DFT results

## L12 Ni3Sn [Pm-3m]
GGA-PBE results
mean Fermi velocity: 1.625 10⁵ m/s